First-principles data

crystal; symmetry; system; theory; remark; result; lab value
Hf4Si3As5; Pm; -; r²SCAN; -; formation energy per atom -0.76 eV per atom; -
B6PoO12; R-3; -; r²SCAN; -; V/N 12.7 Å3/atom; -
In4SiTe3Se; Pa-3; -; HSE; -; calculated band gap 1.55 eV; -
PdZr8P4Se8; R3m; -; r²SCAN; -; bulk elastic modulus 71 GPa; -
Ba5W4O15; P63/mmc; -; r²SCAN; -; calculated band gap 0.00 eV; -
Bi12PdTa3O27F(1-10) surface; P1; -; r²SCAN; may be polar; γ_surf 0.66 J m⁻²; -
HfSe2Cl2(001) surface; C2/m; -; r2SCAN+rVV10; -; γ_surf 0.13 J m⁻²; -
CdZn3In2Al2As4S4(100) surface; P1; -; r²SCAN; -; γ_surf 0.42 J m⁻²; -
ErNi4P2; P42/mnm; -; r²SCAN; -; bulk elastic modulus 187 GPa; -
BaCa(O2)2; P21/c; -; the study of doping limits (r2SCAN, against HSE06's band edges); -; p-type pinning level E_pin − E_VBM -0.29 eV; -
Fe2CoGe; F-43m; -; r²SCAN; -; "ρ_calc 8.76 g/cm^3; cohesive energy 4.58 eV per atom; total density of states (TDOS) at EF 0.674 per eV per atom"; -
LiThCu4; Cmmm; (041) surface; r²SCAN; -; electron work function 3.34 eV; -
NaSrTeF; P4/nmm; -; r2SCAN+rVV10; -; V/N 24.4 Å3/atom; -
ScTi5NbN7; R-3m; -; GGA-PBEsol; -; "shear modulus of elasticity 198 GPa; elastic modulus (E) 485 GPa"; -
C; Immm; -; r2SCAN+rVV10; -; "ρ_calc 1.95 g/cm^3; E_hull (compound itself excluded from the hull) 426 meV per atom; cohesive energy 7.28 eV per atom"; "density = 2.25 g/cm³ (3D-polymerized body-centred orthorhombic, phase C, polycrystal, quenched from 13 GPa, 670 K, direct density measurement); C (phase not stated): cohesive energy = 7.4 eV per atom"
NiTe3(11-3) surface; C2/m; NM calculation; r2SCAN+rVV10; -; electron work function 4.77 eV; -
Na4InO(311) surface; F-43m; -; r²SCAN; -; γ_surf 0.23 J m⁻²; -
BaPbF6; R-3m; -; r²SCAN; -; net magnetic moment μ 0.00 μB per atom; -
Hf6NTe2; P21; -; r²SCAN; -; formation energy per atom -0.76 eV per atom; -
BaRhSi; P4/nmm; -; r²SCAN; -; V/N 28.2 Å3/atom; -
Cs3CuSi4; P-4m2; -; HSE; -; V/N 35.5 Å3/atom; -
Fe2MnSi; Fm-3m; -; r²SCAN; -; net magnetic moment μ 0.00 μB per atom; saturation moment per atom = 0.583 μB (L2_1)
Y2Ti3O9; Pnma; -; r²SCAN; -; calculated band gap 2.70 eV; -
In2(CN2)3; R-3c; -; r²SCAN; -; electron effective mass m* 0.79 m₀; -